Computed values

MoCu5 [R-3c] (+1.5% biaxial strain in the (0001) plane) was studied in EAM (force field), where its elastic strain energy equals 2.570 meV/atom and its average of the two in-plane principal stresses (tension taken as positive) equals 2.071 GPa.

Pd$_4$Pt [R-3m] (uniaxial [0001] strain of +2%, laterally clamped) was studied in PET-OMat-S (machine-learned potential), where its elastic strain energy equals 4.690 meV/atom and its uniaxial stress σ (positive in tension) equals 4.757 GPa.

rock-salt InSb [Fm-3m] (+1.5% biaxial strain in the (001) plane) was studied in LDA (remark: doubtful), where its elastic strain energy equals 3.945 meV/atom.

Ba$_2$LaO$_6$Ta [R-3] (biaxial ε$_∥$ = -2%, (0001) plane) was studied in PET-OMat-S (machine-learned potential), where its elastic strain energy equals 8.093 meV/atom and its average of the two in-plane principal stresses (tension taken as positive) equals -3.787 GPa.

Within SevenNet-0 (machine-learned potential), TaTi [Cmmm] (biaxial ε$_∥$ = +3%, (001) plane) is found to have an elastic strain energy of 6.203 meV/atom and an average of the two in-plane principal stresses (tension taken as positive) of 2.160 GPa.

ordered NbAs$_{0.75}$P$_{0.25}$ [C2] (biaxial ε$_∥$ = +0.8%, (010) plane) was studied in PET-MAD-S 1.6+D3(BJ) (machine-learned potential), where its elastic strain energy equals 1.928 meV/atom and its average of the two in-plane principal stresses (tension taken as positive) equals 2.336 GPa.

Within PET-OMat-S (machine-learned potential), In4Ga2P3As3 [Cm] (+1% uniaxial strain along [001]) is found to have an elastic strain energy of 0.497 meV/atom and a uniaxial stress σ (positive in tension) of 0.599 GPa.

GeSiO4 [Cmmm] (+2% uniaxial strain along [010]) was studied in revPBE (remark: doubtful: it includes the strain energy of another functional's geometry), where its elastic strain energy equals -4.295 meV/atom.

Within MACE-MPA-0 (machine-learned potential), AlSe$_3$Y [R32] (biaxial ε$_∥$ = -3%, (0001) plane) is found to have an elastic strain energy of 15.38 meV/atom and an average of the two in-plane principal stresses (tension taken as positive) of -3.439 GPa.

Within PBE, Ga$_7$Te$_{10}$ [R32] (+2% biaxial (0001) strain at constant perpendicular cell length) is found to have an elastic strain energy of 2.192 meV/atom and an average of the two in-plane principal stresses (tension taken as positive) of 0.635 GPa.

Within PBE, orthorhombic BaI$_2$ (+4.5% biaxial (001) strain at constant perpendicular cell length) is found to have an elastic strain energy of 16.76 meV/atom and an average of the two in-plane principal stresses (tension taken as positive) of 1.210 GPa.

Ag1 Al1 Mo12 Pt2 [No. 10] ((010)-plane biaxial strain: -3%) was studied in MACE-MPA-0 (machine-learned potential), where its elastic strain energy equals 45.67 meV/atom and its average of the two in-plane principal stresses (tension taken as positive) equals -16.61 GPa.